Compound & Case & Theory & Remark & Result \\
\hline
Ca-Sn co-doped wurtzite GaN with 4.17% Ca and 4.17% Sn on the cation sites & stress-free, one quasi-random Ga44Ca2Sn2N48 cell, uniform polarization reversal through the layered hexagonal structure & HSE06 on r2SCAN+rVV10 geometries & - & theoretical bandgap energy (at the transition state) 2.4 eV \\
H₂O₂/F⁻ oxidation of the Ge-Ge bond in Ge(GeH₃)₂(OH)-GeH₃, a cluster model of germanium, in water & 3 further explicit waters, etchant at 1 mol/L, its parts already together, multistep oxidation & PBE0-D3(BJ)/SMD//B3LYP-D4 & this method missed its lab check; in ωB97M-V/SMD it lies below a neighboring minimum, so is no barrier from that side & Gibbs free energy of the first transition state (Ge-O bond formation and 2 H transfers) relative to the separated reactants at 25 °C 63.6 kJ/mol \\
the reaction acac* + N2H4* → Hacac* + NH2NH* on Rh(100) & Hacac: acetylacetone (enol), acac: acetylacetonate & r2SCAN+rVV10//rev-vdW-DF2 & not checked against measurements & reaction energy E_rxn, non-interacting separate adsorbates -0.47 eV \\
amorphous indium zinc oxide with an atomic In:Zn ratio of 1:5 & Zn atom (bonded to 4 O; 3.89 Å from the defect) at interstitial H (charge -1; as H on metal; nearest metals Zn at 1.7 Å, Zn at 1.7 Å, Zn at 1.7 Å, Zn at 3.3 Å and Zn at 3.4 Å) & r²SCAN & such values missed their lab check; a learned potential made the glass; usually not the lowest form at this charge & ⁶⁷Zn quadrupole coupling constant (C_Q) -18.3 MHz; ηQ 0.84 \\
hexacoordinate site on the (100) face of ScF₃ & reaction ScI3* → Sc vacancy + ScI3(g) at a top Sc atom (originally bonded to 6 F), 1.62 nm² cell & ωB97M-V//r2SCAN+rVV10 & not checked against measurements; a state may be metastable; includes a rearrangement of the surface; the vacancy's form may be peculiar to r2SCAN+rVV10 & energy change on desorption of the etch product 4.37 eV \\
an O vacancy near the interface of SiO2 on relaxed Si0.25Ge0.75(001) & 5.4 Å into the amorphous SiO2 from interface 1, total charge 0, reaction: Si-Si + H2 → Si-H + H-Si & HISS & one path at one site in one model; not checked against measurements & forward activation energy 2.34 eV; energy of the transition state relative to the final state 3.58 eV; EFS − EIS -1.23 eV \\
S diffusion along the Σ9 (114)[1-10] symmetric tilt grain boundary in bcc Mo & - & RPBE & the same calculation in r2SCAN missed its lab check & S_Mo–V_Mo pair migration barrier along [1-10] 0.96 eV; S_Mo–V_Mo pair migration barrier along [22-1] 1.72 eV; barrier to sulfur migration by an interstitial or interstitialcy mechanism along [1-10] 1.21 eV \\
HF* → F* + H* on F-precovered Ru(0001) (11.8 F atoms/nm²) & 1.02 nm² cell & rev-vdW-DF2 & not checked against measurements; an adsorbed state may be short-lived & reaction energy E_rxn, non-interacting separate adsorbates 1.11 eV \\